DFT results

pre-reaction complex of the gas-phase protolysis SnCl2 + PH3 → Sn(PH2)Cl + HCl, S = 0 by ωB97M-V//ωB97X-D3(BJ) (remark: not checked against measurements) → 298 K enthalpy referenced to the isolated reactants -39.4 kJ/mol
otherwise H-covered Si(001)-2×1 with rebonded SB steps, reaction Br* + H* → HBr(g) (recombinative desorption) at the two atoms of the upper terrace's last dimer (Si-Br and Si-H), 4.73 nm² cell by HSE06-D3(BJ)//r2SCAN+rVV10 with a ωB97M-V cluster correction (remark: not checked against measurements; a structure isn't fully relaxed) → reaction energy ΔE_r to the isolated products 3.13 eV
(101) surface of α-cristobalite SiO2 with 4.9 Q³ silanols/nm², band of the Si-O stretch of OH bonded to Si (mixed with the motion of the slab's own bonds; the higher in wavenumber of 2 such; one mode per cell) at the reacting site after the step O-HfCl3* + H2O2 → O-HfCl2(OOH)* + HCl (earlier: HfCl4 binds at O-H and loses Cl as HCl), cell covering 1.6 square nanometres by DFT (PBEsol) (remark: the product may have lower forms) → mean bond distance of the stretching bonds 1.620 angstrom
amorphous In-Zn oxide (In:Zn = 1:5), O atom (bonded to 1 In and 2 Zn at 1.95 to 2.06 Å), defect-free, quenched sample 4 by r2SCAN with semicore states (remark: such values missed their lab check; a learned potential made the glass) → nuclear quadrupole coupling constant C_Q of ¹⁷O -3.22 MHz
hydroxylated m-ZrO2(-111) at a bridging OH coverage of 4.5 nm⁻², surface Zr atom (bonded to 2 H and 6 O; 1.7 Å below the adsorbate-free surface's top heavy atom) beside intact adsorbed SiH3(NiPr2), surface concentration Γ = 0.75 nm⁻² by r2SCAN+rVV10 (remark: a bond of the surface opens) → shortest Zr–H bond 1.94 angstrom, longest Zr-H bond distance 2.06 angstrom, shortest Zr–O bond 2.04 angstrom, longest Zr-O bond distance 2.37 angstrom
sapphire (Al2O3), Si–Si complex (Si_{Al}–Si_{Al}), charge +1, spin 1/2, about C1 symmetry, nucleus: Al with 6 O at 1.84 to 1.98 Å, 3.36 Å from the atom with the most spin by HSE06 hybrid DFT (remark: this charge is never the stable one) → ²⁷Al C_Q 2.79 MHz, EFG asymmetry (V_xx − V_yy)/V_zz 0.19, local spin population from Voronoi analysis 0.005 electrons, atomic s spin population ρ_s (PAW sphere) 0.002 electrons, integrated p spin density inside the atomic PAW sphere 0.002 electrons, d-projected spin magnetization within the atom's PAW sphere 0.001 electrons
bare TiN(100), C atom (in C2H6N; bonded to 3 H and N; C-N 1.46 Å; one of 3 alike) of the adsorbed product of the step Hf(NMe2)3* → Hf(NMe2)2* + NMe2* (earlier: Hf(NMe2)4 dissociates at its bond to NMe2), coverage 0.86 per nm² by PBEsol ΔSCF on r2SCAN+rVV10 geometries (remark: not checked against measurements; the program warned about the relaxation's electronic state; the product may have lower forms) → core-level C 1s binding-energy shift (relative to C bonded to 3 H and N in gaseous Hf(NMe2)4, a mean over 8 such atoms, after adding the adsorbate-free surface's work function) -2.31 eV
hydrolytic Ta–N bond scission by H2O in aqueous solution (oxidised tantalum nitride surface modelled as a TaO(OH)2-NHTaO(OH)2 cluster), hydrolysis in pure water, 3 additional explicit water molecules by LC-ωPBE-D3(BJ)/SMD//B3LYP-D4 (remark: this method missed its lab check; includes the metal's uptake of water; the metal may hold too few waters; forms with a further bridge, which can be much lower, were left out) → ΔG_RC relative to isolated reactants (T = 25 °C) -129.6 kJ/mol, free energy barrier to Ta–N bond breaking measured from the isolated reactants at 25 °C -81.1 kJ/mol, product-complex free energy at 25 °C, referenced to the free reactants -171.0 kJ/mol